Calculated properties

- ordered Sc0.5Al0.5N in #166, under biaxial strain of +1% in the (10-10) plane: PBEsol unit cell dimension c 14.83 angstrom, crystal density 4.198 g/cm³, average nearest-neighbor distance 2.102 angstrom, distance from nitrogen to the closest atom in its first coordination shell 2.072 angstrom, longest N bond length in the first coordination shell 2.205 angstrom, ε_⊥ (normal to the (10-10) plane) -0.506 %